{"formula": "trigonal InGaPAs", "sg": "P3m1, #156", "case": "(11-20) facet, film thickness 8.1 Å", "xc": "GGA-PBEsol", "ionization potential [eV]": 5.23}
{"formula": "PtSSe", "case": "sheet", "xc": "GGA-PBE", "remark": "doubtful", "ionization potential [eV]": 6.13}
{"formula": "MgHgZn2S4", "sg": "P3m1", "case": "(11-20) surface, 7.8 Å film", "xc": "GGA-PBEsol", "ionization potential [eV]": 6.10}
{"formula": "trigonal SnGe2Se2Te", "sg": "P3m1, #156", "case": "(11-20) facet, film thickness 8.3 Å", "xc": "optB88-vdW", "ionization potential [eV]": 5.10}
{"formula": "In4GaP2As3", "sg": "Imm2", "case": "(100) surface, 4.2 Å film", "xc": "r²SCAN", "ionization potential [eV]": 5.39}
{"formula": "ZnTiO2Cl2", "case": "Br at the Cl position (next to 2 Ti) in a sheet, 1 out of 8", "xc": "GGA-PBE", "remark": "doubtful", "ionization potential [eV]": 7.44}
{"formula": "trigonal GaAlP2", "sg": "P3m1, #156", "case": "(11-20) facet, film thickness 7.6 Å", "xc": "LDA", "ionization potential [eV]": 5.85}
{"formula": "rhombohedral BiSbTe3", "sg": "R3m, #160", "case": "freestanding sheet, 2-layer slab", "xc": "r2SCAN+D3(BJ)", "remark": "doubtful", "ionization potential [eV]": 5.11}
{"formula": "orthorhombic SrCuO2", "sg": "Cmcm, #63", "case": "(001) facet, film thickness 8.0 Å", "xc": "GGA-PBE", "ionization potential [eV]": 3.95}
{"formula": "WS2 (tungsten disulphide)", "case": "neutral antisite W on the S sublattice in a sheet, supercell size: 36 atoms", "xc": "HSE06@PBE", "remark": "doubtful", "ionization potential [eV]": 5.27}
{"formula": "orthorhombic In5N2P3", "sg": "Imm2, #44", "case": "(100) facet, film thickness 5.8 Å", "xc": "GGA-PBE", "ionization potential [eV]": 5.01}
{"formula": "hexagonal CaFCl", "sg": "P6_3/mmc, #194", "case": "(11-20) facet, film thickness 5.9 Å", "xc": "PBE+D3(BJ)", "ionization potential [eV]": 6.66}
{"formula": "rhombohedral PtNiTe2", "sg": "R3m, #160", "case": "(11-20) facet, film thickness 3.9 Å", "xc": "GGA-PBEsol", "ionization potential [eV]": 5.03}
{"formula": "InGaN2", "sg": "Cm", "case": "(010) surface, 6.7 Å film", "xc": "PW91", "ionization potential [eV]": 5.46}
{"formula": "Sn3S2Se4", "sg": "R3", "case": "sheet, 2 layers", "xc": "LDA", "remark": "doubtful", "ionization potential [eV]": 6.43}
{"formula": "rhombohedral MgSnAs2", "sg": "R3m, #160", "case": "(11-20) facet, film thickness 6.4 Å", "xc": "GGA-PBE", "ionization potential [eV]": 5.01}